Computed values

Compound & System & Theory & Remark & Reaction enthalpy at 298 K [eV] \\
\hline
reaction MoO2(acac)2(g) + 1/2 CH3OH(g) → Mo(s) + 4 CH3CHO(g) + 5/2 CO(g) & acac: acetylacetonate & ωB97M(2) with measured sublimation enthalpies & the same calculation in ωB97M-V missed its lab check & 4.28 \\
reaction Ir(cod)Cp(g) + 5/11 (CH3)3CNH2(g) → Ir(s) + 1.795 cod(g) + 5/11 HCN(g) & cod: 1,5-cyclooctadiene & ωB97M(2) with measured sublimation enthalpies & the same calculation in ωB97M-V missed its lab check & 1.68 \\
reaction 1/2 [RhCl(CO)2]2(g) + 1/4 Si2H6(g) → Rh(s) + 1/2 SiCl2(g) + 2 CO(g) + 3/4 H2(g) & - & CCSD(T) with measured sublimation enthalpies & - & 0.82 \\
reaction Mo(C6H6)2(g) + Si2Cl6(g) + 3 H2(g) → MoSi2(s) + 2 C6H6(g) + 6 HCl(g) & - & ωB97M-V with measured sublimation enthalpies and rev-vdW-DF2's formation energy of the solid & this method missed its lab check & 0.80 \\
reaction 1/2 [RuCl2(CO)3]2(g) + 2 HI(g) → Ru(s) + 3 CO(g) + I2(g) + 2 HCl(g) & - & ωB97M(2) with measured sublimation enthalpies & the same calculation in ωB97M-V missed its lab check & 2.70 \\
reaction Co(acac)2(g) + 2 SiH3CH3(g) → CoSi2(s) + 2 C2H4(g) + 2 C2H2(g) + 4 CO(g) + 7 H2(g) & acac: acetylacetonate & ωB97M-V with measured sublimation enthalpies and rev-vdW-DF2's formation energy of the solid & this method missed its lab check & 9.02 \\
reaction Ti(N(CH3)2)4(g) + 13 AlH(CH3)2(g) → Al3Ti(s) + 4 Al(N(CH3)2)(CH3)2(g) + 6 Al(CH3)3(g) + 13/2 H2(g) & - & CCSD(T) with measured sublimation enthalpies and rev-vdW-DF2's formation energy of the solid & - & -7.32 \\
reaction RhCp(CO)2(g) + 17/14 Al(CH3)3(g) + 1/2 H2(g) → RhAl(s) + 3/14 Al(CH3)2Cp(g) + CpH(g) + 2 CO(g) + 15/7 CH4(g) & - & CCSD(T) with measured sublimation enthalpies and rev-vdW-DF2's formation energy of the solid & - & -2.19 \\
the reaction Ni(CH2CHCH2)2(g) + 2 SiH2I2(g) → NiSi2(s) + 3 C2H2(g) + 4 H2(g) + 2 I2(g) & - & CCSD(T) with measured sublimation enthalpies and rev-vdW-DF2's formation energy of the solid & - & 6.74 \\
reaction Co(acac)3(g) + Al(CH3CH(CH2)CH3)3(g) → CoAl(s) + 3 CH3C(CH2)CH3(g) + 3 CH3CCH(g) + 6 CO(g) + 6 H2(g) & acac: acetylacetonate & ωB97M(2) with measured sublimation enthalpies and rev-vdW-DF2's formation energy of the solid & the same calculation in ωB97M-V missed its lab check & 12.62 \\
the reaction TaI5(g) + 14 AlH(CH3)2(g) → Al3Ta(s) + 15/2 Al(CH3)3(g) + 2 Al(CH3)2I(g) + 3/2 Al(CH3)I2(g) + 7 H2(g) & - & ωB97M-V with measured sublimation enthalpies and rev-vdW-DF2's formation energy of the solid & this method missed its lab check & -9.86 \\
reaction 3 Rh(CH2CHCH2)3(g) + 4 SiH4(g) → Rh3Si4(s) + 9 CH3CHCH2(g) + 7/2 H2(g) & - & ωB97M(2) with measured sublimation enthalpies and rev-vdW-DF2's formation energy of the solid & the same calculation in ωB97M-V missed its lab check & -10.86 \\
reaction Ni(CH2CHCH2)Cp(g) + SiH2Cl2(g) → NiSi(s) + 8/5 CpH(g) + 1/5 H2(g) + 2 HCl(g) & - & ωB97M(2) with measured sublimation enthalpies and rev-vdW-DF2's formation energy of the solid & the same calculation in ωB97M-V missed its lab check & 1.46 \\